Formula & Symmetry & Case & Functional & Remark & Result \\
\hline
β-ZrSi & - & averaged over orientations, single crystal with fully diffuse surfaces & r²SCAN+SOC + a Boltzmann size-effect model & not checked against measurements; its bulk resistivity comes from a calculation that missed its lab check & resistivity at 295 K for a film thickness of 5 nm 36.0 μΩ·cm; resistivity at 295 K for a film thickness of 10 nm 25.4 μΩ·cm; resistivity at 295 K for a film thickness of 20 nm 19.5 μΩ·cm; resistivity at 295 K for a film thickness of 50 nm 15.7 μΩ·cm \\
gas-phase reaction Y(iBu)3 → YH(iBu)2 + Me2C=CH2 & - & - & transition-state theory on PBE0-D3(BJ) & not checked against measurements; the saddle lies below the separated products & decadic logarithm of k∞ in s⁻¹ at a temperature of 200 °C 6.5; decadic logarithm of k∞ in s⁻¹ at a temperature of 300 °C 7.7; decadic logarithm of k∞ in s⁻¹ at a temperature of 400 °C 8.5 \\
BN & F-43m & interstitial H, charge +1, no free-carrier scattering, 1e20 defects/cm³ & PBEsol (partly with r²SCAN force constants) + T-matrix and Boltzmann transport & the same calculation in r2SCAN missed its lab check on dopants that give free carriers; the defect's scattering is probably a little low; from a small supercell, whose images affect the defect strongly; rough, as an atom is too loosely held to be harmonic & average phonon-defect scattering rate at 3 THz 0.53 ns⁻¹; average phonon-defect scattering rate at 4 THz 2.5 ns⁻¹; average phonon-defect scattering rate at 6 THz 88 ns⁻¹; average phonon-defect scattering rate at 8 THz 87 ns⁻¹; average phonon-defect scattering rate at 12 THz 79 ns⁻¹; average phonon-defect scattering rate at 16 THz 45 ns⁻¹ \\
bare TiN(100) & - & reaction [C6H6N]* + Ru(C6H6)(chd) → [C6H6N]Ru(C6H6)* + chd (Ru(C6H6)(chd) = (benzene)(1,3-cyclohexadiene)ruthenium) at a full inhibitor layer of aniline (bound by aniline → C6H6N* + ½ H2; 4.5 per nm²), less one molecule per cell,, 1.78 nm² cell & rev-vdW-DF2//r²SCAN+rVV10 & not checked against measurements; a spectator ligand has slipped on or left its metal; the separated products may be too high & overall reaction energy, separated reactants to separated products 1.22 eV \\
the gas-phase reaction cyclo[C(CH3)(SiCl3)CHCHCHCH] → MeCp + SiCl3 & - & - & optB88-vdW//PBE0-D3(BJ) & not checked against measurements & molar enthalpy of reaction at 298 K 266.6 kJ/mol \\
the gas-phase dissociative ionization e⁻ + In(NHMe)3 → In(NHMe)2⁺ + NHMe + 2 e⁻ & - & - & r²SCAN-D4//ωB97X-D3(BJ) & not checked against measurements & thermodynamic threshold energy at 0 K 8.87 eV \\
hydrogen interstitial (H_i) in amorphous In-Zn oxide with In:Zn = 1:1 & - & 162-atom sample no. 4, Fermi level at the conduction band minimum, against ½H2 & HSE06 (relaxed in HSE06) & a learned potential made the glass; not checked against measurements; corrected for the glass's own relaxation & minimum formation energy among the sites for charge +1 -1.54 eV \\
tetragonal (P42/nmc) ZrO$_{2}$:Y with Y at a cation-site fraction of 6.25% and compensating V_O at an O-site fraction of 1.56% & - & clamped to the polar phase's (001) plane at 0% biaxial strain, in its own lowest orientation, one quasi-random Zr30Y2O63 cell & r²SCAN & the same calculation in r2SCAN+rVV10 missed its lab check & mean static dielectric constant at fixed strain 52.5; clamped out-of-plane static dielectric constant with the c axis lying in the film plane 70.3; smallest eigenvalue of the static ε$_{r}$ tensor at zero strain change 19.9; intermediate principal static dielectric constant at constant strain 61.2; maximum principal static dielectric constant, strain-clamped 76.3 \\
isolated system of one neutral neon atom and one neutral lutetium atom & - & lowest electronic state found, head-on collision, by centre-of-mass energy & scalar-relativistic CCSD(T) & not checked against measurements & r$_{min}$ at 3000 eV 0.3462 angstrom \\
reaction Cu(dmap)2(g) + H2(g) → Cu(s) + 2 Hdmap(g) & - & Hdmap: 1-dimethylamino-2-propanol, dmap: 1-dimethylamino-2-propoxide & rev-vdW-DF2 & this method missed its lab check, putting depositions too far uphill & reaction energy (electronic) -1.51 eV; free energy change of the reaction at 200 °C, 1 bar of each gas -1.64 eV; free energy change of the reaction at 300 °C, 1 bar of each gas -1.71 eV; free energy change of the reaction at 400 °C, 1 bar of each gas -1.77 eV \\
rhenium diffusion along the Σ5 (210)[001] symmetric tilt grain boundary in fcc iridium & - & - & r²SCAN & this method missed its lab check; not relaxed in its magnetic state & E$_{segr}$ vs the solute in its ground-state site in bulk Ir (<0 = bound) -0.07 eV \\
pristine ruthenium (0001) substrate & - & surface Ru atom (bonded to H and 9 Ru; level with the adsorbate-free surface's top heavy atom; one of 2 alike) beside the adsorbed product of the step RuCp2 → C10H9Ru* + H* (RuCp2 dissociates at a C-H bond of a ring), coverage 0.99 per nm² & PBEsol ΔSCF on r²SCAN+rVV10 geometries & its lab check passed, but had no case like this; the product may have lower forms & Ru 3d5/2 core-level binding energy (CLBE, Fermi-level reference, aligned to one measured peak) 279.70 eV; Ru 3d5/2 binding energy shift relative to the substrate peak -0.29 eV \\